DFT results

Calculations on amorphous silicon-carbon-hydrogen (38 at.% Si, 38 at.% C and 24 at.% H, ρ = 2.109 g/cm³) with r2SCAN+rVV10 (remark: a learned potential made the glass) yield a constant-volume specific heat (harmonic approximation, 500 K) of 1.17 J/(g K) and a constant-volume specific heat (harmonic approximation, 600 K) of 1.26 J/(g K).
Calculations on amorphous Te0.6Si0.23As0.17 with r2SCAN+rVV10 (remark: a learned potential made the glass) yield a constant-volume specific heat (harmonic approximation, 100 K) of 0.178 J/(g K), a constant-volume specific heat (harmonic approximation, 150 K) of 0.209 J/(g K), a constant-volume specific heat (harmonic approximation, 200 K) of 0.227 J/(g K), a constant-volume specific heat (harmonic approximation, 250 K) of 0.237 J/(g K), a constant-volume specific heat (harmonic approximation, 300 K) of 0.244 J/(g K) and a constant-volume specific heat (harmonic approximation, 400 K) of 0.250 J/(g K).
With r2SCAN+rVV10, we obtain for amorphous Ge47As16Se37 (remark: a learned potential made the glass) a constant-volume specific heat (harmonic approximation, 500 K) of 0.324 J/(g K) and a constant-volume specific heat (harmonic approximation, 600 K) of 0.326 J/(g K).
Calculations on amorphous Si63Ba37 oxynitride with 51% N with r2SCAN+rVV10 (remark: a learned potential made the glass) yield a constant-volume specific heat (harmonic approximation, 500 K) of 0.542 J/(g K) and a constant-volume specific heat (harmonic approximation, 600 K) of 0.570 J/(g K).
With r2SCAN+rVV10, we obtain for amorphous Pb0.36La0.14Te0.5O1.57 (remark: a learned potential made the glass) a constant-volume specific heat (harmonic approximation, 500 K) of 0.323 J/(g K) and a constant-volume specific heat (harmonic approximation, 600 K) of 0.330 J/(g K).
With r²SCAN, we obtain for amorphous Co77P18B5 (remark: a learned potential made the glass) a constant-volume specific heat (harmonic approximation, 500 K) of 0.463 J/(g K) and a constant-volume specific heat (harmonic approximation, 600 K) of 0.469 J/(g K).
Calculations on amorphous Ta0.69Si0.31O2.34 with r2SCAN+rVV10 (remark: a learned potential made the glass) yield a constant-volume specific heat (harmonic approximation, 500 K) of 0.415 J/(g K) and a constant-volume specific heat (harmonic approximation, 600 K) of 0.433 J/(g K).
Calculations on amorphous Ta0.77Ti0.16Nb0.07O2.42 with r2SCAN+rVV10 (remark: a learned potential made the glass) yield a constant-volume specific heat (harmonic approximation, 100 K) of 0.138 J/(g K), a constant-volume specific heat (harmonic approximation, 150 K) of 0.206 J/(g K), a constant-volume specific heat (harmonic approximation, 200 K) of 0.258 J/(g K), a constant-volume specific heat (harmonic approximation, 250 K) of 0.297 J/(g K), a constant-volume specific heat (harmonic approximation, 300 K) of 0.327 J/(g K) and a constant-volume specific heat (harmonic approximation, 400 K) of 0.367 J/(g K).
Calculations on amorphous Al52Si48 oxide with r2SCAN+rVV10 (remark: a learned potential made the glass) yield a constant-volume specific heat (harmonic approximation, 500 K) of 0.992 J/(g K) and a constant-volume specific heat (harmonic approximation, 600 K) of 1.05 J/(g K).
With r2SCAN+rVV10, we obtain for amorphous Se0.71Ge0.2S0.09 (remark: a learned potential made the glass) a constant-volume specific heat (harmonic approximation, 500 K) of 0.331 J/(g K) and a constant-volume specific heat (harmonic approximation, 600 K) of 0.334 J/(g K).
Calculations on amorphous aluminum silicon oxynitride (Si/(Al+Si) = 0.35, N/(N+O) = 0.48) with r2SCAN+rVV10 (remark: a learned potential made the glass) yield a constant-volume specific heat (harmonic approximation, 100 K) of 0.200 J/(g K), a constant-volume specific heat (harmonic approximation, 150 K) of 0.365 J/(g K), a constant-volume specific heat (harmonic approximation, 200 K) of 0.516 J/(g K), a constant-volume specific heat (harmonic approximation, 250 K) of 0.643 J/(g K), a constant-volume specific heat (harmonic approximation, 300 K) of 0.747 J/(g K) and a constant-volume specific heat (harmonic approximation, 400 K) of 0.897 J/(g K).
With r2SCAN+rVV10, we obtain for amorphous Se0.52Sb0.33Sn0.15 (remark: a learned potential made the glass) a constant-volume specific heat (harmonic approximation, 500 K) of 0.249 J/(g K) and a constant-volume specific heat (harmonic approximation, 600 K) of 0.250 J/(g K).
Calculations on amorphous Zn0.38Ga0.35In0.27Ox with r2SCAN+rVV10 (remark: a learned potential made the glass) yield a constant-volume specific heat (harmonic approximation, 500 K) of 0.515 J/(g K) and a constant-volume specific heat (harmonic approximation, 600 K) of 0.530 J/(g K).
With r2SCAN+rVV10, we obtain for amorphous Zr0.63Si0.23Ba0.14O1.86 (remark: a learned potential made the glass) a constant-volume specific heat (harmonic approximation, 500 K) of 0.551 J/(g K) and a constant-volume specific heat (harmonic approximation, 600 K) of 0.572 J/(g K).
With r2SCAN+rVV10, we obtain for amorphous Hf0.45Y0.28Al0.27O1.72 (remark: a learned potential made the glass) a constant-volume specific heat (harmonic approximation, 100 K) of 0.144 J/(g K), a constant-volume specific heat (harmonic approximation, 150 K) of 0.219 J/(g K), a constant-volume specific heat (harmonic approximation, 200 K) of 0.280 J/(g K), a constant-volume specific heat (harmonic approximation, 250 K) of 0.326 J/(g K), a constant-volume specific heat (harmonic approximation, 300 K) of 0.360 J/(g K) and a constant-volume specific heat (harmonic approximation, 400 K) of 0.404 J/(g K).
Calculations on amorphous silicon-carbon-nitrogen-hydrogen (17 at.% Si, 15 at.% C, 18 at.% N and 50 at.% H, ρ = 1.943 g/cm³) with r2SCAN+rVV10 (remark: a learned potential made the glass) yield a constant-volume specific heat (harmonic approximation, 100 K) of 0.333 J/(g K), a constant-volume specific heat (harmonic approximation, 150 K) of 0.550 J/(g K), a constant-volume specific heat (harmonic approximation, 200 K) of 0.742 J/(g K), a constant-volume specific heat (harmonic approximation, 250 K) of 0.915 J/(g K), a constant-volume specific heat (harmonic approximation, 300 K) of 1.07 J/(g K) and a constant-volume specific heat (harmonic approximation, 400 K) of 1.33 J/(g K).
Calculations on amorphous Fe0.45Co0.35B0.15Zr0.05 with r²SCAN (remark: a learned potential made the glass) yield a constant-volume specific heat (harmonic approximation, 100 K) of 0.230 J/(g K), a constant-volume specific heat (harmonic approximation, 150 K) of 0.319 J/(g K), a constant-volume specific heat (harmonic approximation, 200 K) of 0.370 J/(g K), a constant-volume specific heat (harmonic approximation, 250 K) of 0.402 J/(g K), a constant-volume specific heat (harmonic approximation, 300 K) of 0.422 J/(g K) and a constant-volume specific heat (harmonic approximation, 400 K) of 0.445 J/(g K).
With r²SCAN, we obtain for amorphous Zr0.6Ta0.34Si0.06 (remark: a learned potential made the glass) a constant-volume specific heat (harmonic approximation, 100 K) of 0.153 J/(g K), a constant-volume specific heat (harmonic approximation, 150 K) of 0.180 J/(g K), a constant-volume specific heat (harmonic approximation, 200 K) of 0.193 J/(g K), a constant-volume specific heat (harmonic approximation, 250 K) of 0.199 J/(g K), a constant-volume specific heat (harmonic approximation, 300 K) of 0.203 J/(g K) and a constant-volume specific heat (harmonic approximation, 400 K) of 0.206 J/(g K).
With r2SCAN+rVV10, we obtain for amorphous Se-Ge (20 at.% Ge, balance Se) (remark: a learned potential made the glass) a constant-volume specific heat (harmonic approximation, 500 K) of 0.314 J/(g K) and a constant-volume specific heat (harmonic approximation, 600 K) of 0.316 J/(g K).
With r2SCAN+rVV10, we obtain for amorphous Zr0.36Hf0.26Al0.23Y0.15O1.81 (remark: a learned potential made the glass) a constant-volume specific heat (harmonic approximation, 500 K) of 0.486 J/(g K) and a constant-volume specific heat (harmonic approximation, 600 K) of 0.503 J/(g K).
With r2SCAN+rVV10, we obtain for amorphous Sb0.4S0.32Se0.28 (remark: a learned potential made the glass) a constant-volume specific heat (harmonic approximation, 500 K) of 0.301 J/(g K) and a constant-volume specific heat (harmonic approximation, 600 K) of 0.303 J/(g K).
Calculations on amorphous hafnium yttrium aluminum zirconium oxynitride (Y/(Hf+Y+Al+Zr) = 0.23, Al/(Hf+Y+Al+Zr) = 0.21, Zr/(Hf+Y+Al+Zr) = 0.16, N/(N+O) = 0.07) with r2SCAN+rVV10 (remark: a learned potential made the glass) yield a constant-volume specific heat (harmonic approximation, 500 K) of 0.433 J/(g K) and a constant-volume specific heat (harmonic approximation, 600 K) of 0.448 J/(g K).
Calculations on amorphous W0.71Mg0.29 with r²SCAN (remark: a learned potential made the glass; the alloy has partly unmixed; some cells are partly ordered) yield a constant-volume specific heat (harmonic approximation, 500 K) of 0.177 J/(g K) and a constant-volume specific heat (harmonic approximation, 600 K) of 0.179 J/(g K).
With r2SCAN+rVV10, we obtain for amorphous Hf44Zr32Al16Ta8 oxide (remark: a learned potential made the glass) a constant-volume specific heat (harmonic approximation, 100 K) of 0.134 J/(g K), a constant-volume specific heat (harmonic approximation, 150 K) of 0.207 J/(g K), a constant-volume specific heat (harmonic approximation, 200 K) of 0.267 J/(g K), a constant-volume specific heat (harmonic approximation, 250 K) of 0.312 J/(g K), a constant-volume specific heat (harmonic approximation, 300 K) of 0.345 J/(g K) and a constant-volume specific heat (harmonic approximation, 400 K) of 0.388 J/(g K).